First-principles data

Crystal; Space group; Case; Method; Remark; Result
ordered Ge0.125Si0.875; P-42m, #111; Sb_Ge center, doped at 1 in 4, biaxially strained by -2.25% in the (001) plane; SevenNet-0 (machine-learned potential); -; substitution energy 0.48 eV
HfTi3O8; P2/m; -; GFN1-xTB (tight binding); -; "calculated widest band gap in the vicinity of the Fermi level 1.488 eV; calculated energy gap between occupied and unoccupied states 1.488 eV"
ordered In0.5Ga0.5Te; R-3m, #166; As_Te center, As doping level: 12.5%; r²SCAN; -; "unit cell dimension a 4.235 Å; lattice parameter c 20.73 Å; ⟨d⟩ from the doped site to its 6 NNs 2.831 Å; ΔV/V (per-atom volumes) -3.364 %"
PtNiSi2; Pmn2_1, #31; -; rVV10; doubtful: it includes the strain energy of another functional's geometry; E_f -0.44 eV atom⁻¹
Mg2Ag(0 0 1); I4/mmm, #139; 5.0 Å slab; r2SCAN+D3(BJ); doubtful: the k-mesh, or the interpolation on it, may be too coarse; workfunction 3.47 eV
ordered Sn0.5Ge0.5Se; Pmc2_1, #26; two-dimensional structure, 3 ML; LDA; doubtful; ionization energy 4.06 eV
HfVO4; Pc; -; HSEsol; -; largest local magnetic moment (spin contribution) 0.996 Bohr magnetons
MgZnO2; Cm; neutral O vacancy (site 2 of 8), 32-atom cell; PBE; -; "average displacement of first-nearest-neighbor atoms away from the defect site -0.070 Å; largest host-atom relaxation distance 0.293 Å"
Co3Si2; P-6m2, #187; -; LDA; -; net spin moment 0.17 Bohr magnetons per atom
BaSrPI; R3m; (11-20) surface, 4.6 Å film; PBEsol; -; "average nearest-neighbour interatomic distance 2.962 Å; film thickness (nucleus to nucleus) 2.635 Å; smallest interatomic separation 2.815 Å"
GaAlB2N4(11-20); P3m1, #156; 7.2 Å slab; optB88-vdW; -; conduction band minimum below the vacuum level 3.31 eV
Sc4InN5; C2/m; (100) surface, 18.4 Å film; r²SCAN; -; conduction band minimum below the vacuum level 3.28 eV
tetragonal BaSnF4; -; two-dimensional structure, 2 ML; PBE0@PBE; -; calculated energy gap 5.17 eV
LiI; -; thin film exposing the (110) face, about 11 Å thick, with hydrogen in place of the outermost iodine; PBE; -; ionization energy 4.07 eV
CoNi2; C2/m, #12; -; PBEsol; -; "unit cell dimension a 12.71 Å; unit cell dimension b 2.443 Å; lattice parameter c 4.251 Å; ρ 9.411 g/cc; average nearest-neighbour interatomic distance 2.427 Å; β angle of the conventional unit cell 109.5 degrees"
KSnAs; P6_3mc, #186; neutral O_i center, pure-element reservoirs, 24-atom supercell; PBEsol; -; E_form -2.54 eV